First-principles data

| Crystal | System | Functional | Remark | Arrhenius activation energy of molecular desorption (250 °C) [eV] | Log10 of the prefactor of molecular desorption in s⁻¹ (250 °C) | Log10 of the rate constant of molecular desorption in s⁻¹ (150 °C) | Log10 of the rate constant of molecular desorption in s⁻¹ (250 °C) | Log10 of the rate constant of molecular desorption in s⁻¹ (350 °C) | Log10 of the rate constant of molecular desorption in s⁻¹ (450 °C) |
|---|---|---|---|---|---|---|---|---|---|
| bare Cu(111) | H2O adsorbed on a full inhibitor layer of diethyl sulfide (bound by Et2S → C4H9S* + ½ H2; 2.7 per nm²), 1.48 nm² cell | transition-state theory on r²SCAN+rVV10 | this method missed its lab check on layers' densities and losses | 0.33 | 15.2 | 11.2 | 12.0 | 12.5 | 12.8 |
| a-Ta₂O₅ at 4.7 OH nm⁻² with surface-bound O-Ru(EtCp)* from the Ru(EtCp)(dmpd) + O-H* ligand-exchange step with Hdmpd elimination | H2 adsorbed, 1.27 nm² cell | transition-state theory on r²SCAN+rVV10 | not checked against measurements; a bond of the adsorbed molecule is much longer than in the gas; one patch of a glass that a learned potential made; the precursor's own reaction is doubtful; the slab has a lower form | 0.42 | 15.5 | 10.5 | 11.5 | 12.1 | 12.6 |